r2SCAN+rVV10 gives Hg3CdSe4 (Pmn2_1) (remark: may be too low, without LO-TO splitting) a highest phonon frequency of 192 cm-1.
DFT-r2SCAN gives ErScS3 (Pnma) a highest phonon frequency of 406 cm-1, a highest longitudinal phonon frequency at gamma of 406 cm-1, a mean phonon frequency of 206 cm-1, a Debye temperature of the mean phonon frequency of 394 K, a widest phonon gap of 0 cm-1 and a zero point energy of 38.2 meV/atom.
r2SCAN+rVV10 predicts that CH3Cl3Te (P2_1/c) has a highest phonon frequency of 3182 cm-1.
DFT-r2SCAN predicts that WRu3 (P-6m2) has a highest phonon frequency of 241 cm-1, a mean phonon frequency of 168 cm-1, a Debye temperature of the mean phonon frequency of 322 K, a widest phonon gap of 0 cm-1, a zero point energy of 31.2 meV/atom and an isochoric specific heat at 298 K of 0.193 J/(g K).
r2SCAN+rVV10 predicts that ZrSiTe4 (Cmc21) has a highest phonon frequency of 351 cm-1, a highest longitudinal phonon frequency at gamma of 351 cm-1, a mean phonon frequency of 145 cm-1, a Debye temperature of the mean phonon frequency of 279 K, a widest phonon gap of 38 cm-1 and a zero point energy of 27.0 meV/atom.
r2SCAN+U gives SrNiP2O7 (P21/c) a highest phonon frequency of 1200 cm-1, a highest longitudinal phonon frequency at gamma of 1200 cm-1, a mean phonon frequency of 480 cm-1, a Debye temperature of the mean phonon frequency of 920 K, a widest phonon gap of 168 cm-1 and a zero point energy of 89.2 meV/atom.
DFT-r2SCAN predicts that BaSiTeO6 (P312) has a highest phonon frequency of 815 cm-1, a highest longitudinal phonon frequency at gamma of 815 cm-1, a mean phonon frequency of 425 cm-1, a Debye temperature of the mean phonon frequency of 815 K, a widest phonon gap of 32 cm-1 and a zero point energy of 79.0 meV/atom.
DFT-r2SCAN predicts that Ba3ZnTiWO9 (P6_3mc) has a highest phonon frequency of 827 cm-1, a highest longitudinal phonon frequency at gamma of 827 cm-1, a mean phonon frequency of 306 cm-1, a Debye temperature of the mean phonon frequency of 586 K, a widest phonon gap of 12 cm-1 and a zero point energy of 56.8 meV/atom.
DFT-r2SCAN predicts that V3GaC2 (P6_3/mmc) has a highest phonon frequency of 729 cm-1, a mean phonon frequency of 382 cm-1, a Debye temperature of the mean phonon frequency of 733 K, a widest phonon gap of 218 cm-1, a zero point energy of 71.0 meV/atom and an isochoric specific heat at 298 K of 0.451 J/(g K).
DFT-r2SCAN gives LiNdP4O12 (neodymium lithium tetraphosphate) (C2/c) a highest phonon frequency of 1340 cm-1, a highest longitudinal phonon frequency at gamma of 1333 cm-1, a mean phonon frequency of 527 cm-1, a Debye temperature of the mean phonon frequency of 1011 K, a widest phonon gap of 106 cm-1 and a zero point energy of 98.0 meV/atom.
DFT-r2SCAN predicts that Zr6O (P-31m) has a highest phonon frequency of 406 cm-1, a mean phonon frequency of 184 cm-1, a Debye temperature of the mean phonon frequency of 353 K, a widest phonon gap of 150 cm-1, a zero point energy of 34.2 meV/atom and an isochoric specific heat at 298 K of 0.287 J/(g K).
r2SCAN+rVV10 gives orthorhombic calcium dichloride (Pnnm) a highest phonon frequency of 325 cm-1, a highest longitudinal phonon frequency at gamma of 325 cm-1, a mean phonon frequency of 160 cm-1, a Debye temperature of the mean phonon frequency of 308 K, a widest phonon gap of 0 cm-1 and a zero point energy of 29.8 meV/atom.
DFT-r2SCAN predicts that orthorhombic-I zirconium(IV) oxide has a highest phonon frequency of 798 cm-1, a highest longitudinal phonon frequency at gamma of 798 cm-1, a mean phonon frequency of 374 cm-1, a Debye temperature of the mean phonon frequency of 717 K, a widest phonon gap of 7 cm-1 and a zero point energy of 69.5 meV/atom. When ZrO2 (fluorite, Fm-3m) is measured, the zone-centre LO phonon is 680 cm⁻¹.
DFT-r2SCAN gives Cu2HgGeSe2S2 (Fmm2) (remark: may be too low, without LO-TO splitting) a highest phonon frequency of 352 cm-1.
DFT-r2SCAN predicts that HfFeIrGa (F-43m) (remark: may be too low, without LO-TO splitting) has a highest phonon frequency of 233 cm-1.
DFT-r2SCAN predicts that Ba2Cu7(AsO4)6 (P-1) has a highest phonon frequency of 900 cm-1, a highest longitudinal phonon frequency at gamma of 898 cm-1, a mean phonon frequency of 371 cm-1, a Debye temperature of the mean phonon frequency of 712 K, a widest phonon gap of 138 cm-1 and a zero point energy of 69.0 meV/atom.
DFT-r2SCAN predicts that Nb3AsTe3 (P6_3/m) has a highest phonon frequency of 261 cm-1, a mean phonon frequency of 157 cm-1, a Debye temperature of the mean phonon frequency of 300 K, a widest phonon gap of 8 cm-1, a zero point energy of 29.1 meV/atom and an isochoric specific heat at 298 K of 0.225 J/(g K).
DFT-r2SCAN predicts that V2B3 (Cmcm) has a highest phonon frequency of 941 cm-1, a mean phonon frequency of 518 cm-1, a Debye temperature of the mean phonon frequency of 993 K, a widest phonon gap of 98 cm-1, a zero point energy of 96.3 meV/atom and an isochoric specific heat at 298 K of 0.571 J/(g K).
DFT-r2SCAN gives Mo2C (molybdenum hemicarbide) (P-3m1) a highest phonon frequency of 667 cm-1, a mean phonon frequency of 327 cm-1, a Debye temperature of the mean phonon frequency of 627 K, a widest phonon gap of 241 cm-1, a zero point energy of 60.7 meV/atom and an isochoric specific heat at 298 K of 0.291 J/(g K). Experiment gives Mo2C (α, orthorhombic, Pbcn) a Debye temperature of 473 K (calorimetric, counted per Mo atom only; nominal composition Mo0.65C0.35).
DFT-r2SCAN predicts that KCN7 (P21/c) has a highest phonon frequency of 2276 cm-1, a highest longitudinal phonon frequency at gamma of 2276 cm-1, a mean phonon frequency of 642 cm-1, a Debye temperature of the mean phonon frequency of 1232 K, a widest phonon gap of 720 cm-1 and a zero point energy of 119.4 meV/atom.
r2SCAN+rVV10 gives K2PdCl4 (potassium chloropalladite) (P4/mmm) a highest phonon frequency of 338 cm-1, a highest longitudinal phonon frequency at gamma of 338 cm-1, a mean phonon frequency of 154 cm-1, a Debye temperature of the mean phonon frequency of 295 K, a widest phonon gap of 57 cm-1 and a zero point energy of 28.6 meV/atom.
r2SCAN+rVV10 gives Al2SnTe (I-42d) a highest phonon frequency of 352 cm-1, a highest longitudinal phonon frequency at gamma of 351 cm-1, a mean phonon frequency of 183 cm-1, a Debye temperature of the mean phonon frequency of 351 K, a widest phonon gap of 79 cm-1 and a zero point energy of 34.1 meV/atom.
DFT-r2SCAN predicts that Mg3Al14O24 (Cm) has a highest phonon frequency of 920 cm-1, a highest longitudinal phonon frequency at gamma of 920 cm-1, a mean phonon frequency of 485 cm-1, a Debye temperature of the mean phonon frequency of 931 K, a widest phonon gap of 0 cm-1 and a zero point energy of 90.2 meV/atom.
DFT-r2SCAN predicts that Cs2NaVO4 (P2_1/m) has a highest phonon frequency of 876 cm-1, a highest longitudinal phonon frequency at gamma of 876 cm-1, a mean phonon frequency of 285 cm-1, a Debye temperature of the mean phonon frequency of 546 K, a widest phonon gap of 389 cm-1 and a zero point energy of 53.0 meV/atom.
DFT-r2SCAN gives Föppl-structure dilithium peroxide a highest phonon frequency of 835 cm-1, a mean phonon frequency of 403 cm-1, a Debye temperature of the mean phonon frequency of 774 K, a widest phonon gap of 102 cm-1, a zero point energy of 75.0 meV/atom and an isochoric specific heat at 298 K of 1.59 J/(g K).
DFT-r2SCAN gives YWN3 (Ama2) a highest phonon frequency of 1001 cm-1, a highest longitudinal phonon frequency at gamma of 1000 cm-1, a mean phonon frequency of 387 cm-1, a Debye temperature of the mean phonon frequency of 743 K, a widest phonon gap of 82 cm-1 and a zero point energy of 72.0 meV/atom.
DFT-r2SCAN predicts that MgSO4 (Pnma) has a highest phonon frequency of 1312 cm-1, a highest longitudinal phonon frequency at gamma of 1312 cm-1, a mean phonon frequency of 522 cm-1, a Debye temperature of the mean phonon frequency of 1001 K, a widest phonon gap of 289 cm-1 and a zero point energy of 97.0 meV/atom.
r2SCAN+rVV10 gives AgAlSiTe4 (I-4) a highest phonon frequency of 370 cm-1, a highest longitudinal phonon frequency at gamma of 369 cm-1, a mean phonon frequency of 156 cm-1, a Debye temperature of the mean phonon frequency of 300 K, a widest phonon gap of 104 cm-1 and a zero point energy of 29.1 meV/atom.
DFT-r2SCAN predicts that La2Co2AlC (Immm) has a highest phonon frequency of 839 cm-1, a mean phonon frequency of 222 cm-1, a Debye temperature of the mean phonon frequency of 426 K, a widest phonon gap of 338 cm-1, a zero point energy of 41.3 meV/atom and an isochoric specific heat at 298 K of 0.304 J/(g K).
DFT-r2SCAN predicts that Lu2(CN2)3 (lutetium carbodiimide) (R-3c) has a highest phonon frequency of 2273 cm-1, a mean phonon frequency of 581 cm-1, a Debye temperature of the mean phonon frequency of 1114 K, a widest phonon gap of 695 cm-1, a zero point energy of 108.0 meV/atom and an isochoric specific heat at 298 K of 0.382 J/(g K).
r2SCAN+U predicts that Ba2Co(OH)6 (P2_1/c) has a highest phonon frequency of 3735 cm-1, a highest longitudinal phonon frequency at gamma of 3735 cm-1, a mean phonon frequency of 814 cm-1, a Debye temperature of the mean phonon frequency of 1561 K, a widest phonon gap of 2728 cm-1 and a zero point energy of 151.3 meV/atom.
DFT-r2SCAN gives Zr3Ge (P4_2/n) a highest phonon frequency of 244 cm-1, a mean phonon frequency of 154 cm-1, a Debye temperature of the mean phonon frequency of 295 K, a widest phonon gap of 0 cm-1, a zero point energy of 28.6 meV/atom and an isochoric specific heat at 298 K of 0.274 J/(g K).